Computed values

AsF₃ (Pna2₁) by r2SCAN+rVV10 => single-crystal elastic constant C44 3.3 GPa, single-crystal elastic constant C55 7.2 GPa, single-crystal elastic constant C66 10.4 GPa